Simulation summary

Re2SeTe3 (P-1, triclinic); rVV10; hole effective mass mh* harmonically averaged over directions: 0.615 m0; VRH shear modulus G: 26.22 GPa; E_Hill: 66.14 GPa; ν_VRH: 0.261
HgB2C8N8 (P-3m1, trigonal); rVV10; electron effective mass m*: 1.44 m0
VPt2Se4Te2 (C2/m, monoclinic), I_Te defect, 1 in 6; PBEsol+DMFT; largest screened d-shell local moment in the paramagnetic phase: 2.310 Bohr magnetons; largest equal-time local magnetic moment of any d shell: 2.652 Bohr magnetons
La5FeAg2 (Pbam), (010) surface, 6.1 Å film; AM05 (remark: doubtful); average DOS within approximately ±0.2 eV of the Fermi level: 1.090 states/eV per atom
Mg3CdPt6Si2 (R3m); SevenNet-0 (machine-learned potential); average volume per atom: 16.5 Å3/atom
InAl4As3Sb2 (Cm, monoclinic), (010) slab, 6.3 Å film; HSE12 (remark: doubtful: it includes the strain energy of another functional's geometry); γ_surf: 0.71 J/m²
Mg3PdZn, (110)-cut slab, about 9 Å thick (on the ordered crystal's own axes), with Al for the outermost Mg; HSE06 hybrid DFT; calculated band-gap energy: 0.00 eV
KTlTe2 (I4/mcm, tetragonal), Sb_Te defect, 1 in 16; r²SCAN+D4; substitution energy: 1.47 eV
Sr2Zn3Al4Si (P-4m2, tetragonal), neutral Si_Zn defect (4-fold site), 30-atom cell, from the pure elements; HSE06 hybrid DFT (remark: doubtful: it includes the strain energy of another functional's geometry); defect formation enthalpy ΔHf: 0.12 eV
CrMo2CN2 (P-6m2, hexagonal); GGA-PBEsol; average volume per atom: 9.3 Å3/atom
CoPd5As (P4/mmm, tetragonal); r2SCAN meta-GGA; a: 3.939 Å; c-axis length: 6.891 Å
PtPdAgGa (P4mm, tetragonal); mBEEF; average DOS within approximately ±0.4 eV of the Fermi level: 0.254 states/eV per atom
Sr2NiCu (R3m, rhombohedral), neutral V_Sr defect (site 2 of 2), 28-atom cell; HSE06 hybrid DFT; average DOS within approximately ±0.4 eV of the Fermi level: 0.510 states/eV per atom
TaVSi2As2 (P4mm, tetragonal), neutral Ta_As defect (next to 4 As, 4 Ta and 1 V), 24-atom cell, from the pure elements; LAK (remark: doubtful: it includes the strain energy of another functional's geometry); defect formation enthalpy ΔHf: 2.89 eV
CaPtZn3, (110)-cut slab, about 10 Å thick ({112} on the underlying tetragonal axes); r2SCAN meta-GGA; work function φ: 4.00 eV
Ti5WRu6 (Immm, orthorhombic); PET-OMat-S (machine-learned potential); VRH shear modulus G: 98.93 GPa; E_Hill: 257.8 GPa; maximum phonon frequency at Γ (simulation cell): 301.0 cm-1; ν_VRH: 0.303; longitudinal sound speed in the polycrystalline material: 6.006 km s⁻¹; polycrystalline transverse sound velocity: 3.194 km s⁻¹